formula & symmetry & case & functional & result \\
\hline
Ni$_{15}$Sb$_2$As$_4$ & P6$_3$cm, no. 185 & element: Sb & a learned potential, harmonic, on a structure that the potential relaxed and DFT didn't & lowest zone-center optical phonon frequency (MLIP, imaginary shown as negative) 35 cm^-1; highest Γ-point phonon frequency without LO-TO splitting (machine-learning potential) 305 cm^-1; lowest phonon frequency at cell-doubling wavevectors from a machine-learning potential (negative if imaginary) 26 cm^-1; largest imaginary phonon frequency from a machine-learning potential (given as negative, 0 if none) 0 cm^-1; upper limit of the phonon spectrum predicted by an ML potential 308 cm^-1; mean phonon frequency ⟨ω⟩ (MLIP) 174 cm^-1 \\
Ba$_2$SmBiO$_6$ (barium samarium bismuth oxide) & C2/m, no. 12 & - & a learned potential, harmonic, on a structure that the potential relaxed and DFT didn't & lowest zone-center optical phonon frequency (MLIP, imaginary shown as negative) 52 cm^-1; highest Γ-point phonon frequency without LO-TO splitting (machine-learning potential) 690 cm^-1; lowest phonon frequency at cell-doubling wavevectors from a machine-learning potential (negative if imaginary) -13 cm^-1; upper limit of the phonon spectrum predicted by an ML potential 691 cm^-1 \\
Ti5ON4 & I4/m & - & a learned potential, harmonic, on a structure that the potential relaxed and DFT didn't & lowest zone-center optical phonon frequency (MLIP, imaginary shown as negative) 205 cm^-1; highest Γ-point phonon frequency without LO-TO splitting (machine-learning potential) 619 cm^-1; lowest phonon frequency at cell-doubling wavevectors from a machine-learning potential (negative if imaginary) 167 cm^-1; largest imaginary phonon frequency from a machine-learning potential (given as negative, 0 if none) 0 cm^-1; upper limit of the phonon spectrum predicted by an ML potential 631 cm^-1; mean phonon frequency ⟨ω⟩ (MLIP) 391 cm^-1 \\
Gd$_2$GaSbO$_7$ & Imma, no. 74 & - & a learned potential, harmonic, on a structure that the potential relaxed and DFT didn't & lowest zone-center optical phonon frequency (MLIP, imaginary shown as negative) 43 cm^-1; highest Γ-point phonon frequency without LO-TO splitting (machine-learning potential) 796 cm^-1; lowest phonon frequency at cell-doubling wavevectors from a machine-learning potential (negative if imaginary) 47 cm^-1; largest imaginary phonon frequency from a machine-learning potential (given as negative, 0 if none) 0 cm^-1; upper limit of the phonon spectrum predicted by an ML potential 805 cm^-1; mean phonon frequency ⟨ω⟩ (MLIP) 357 cm^-1 \\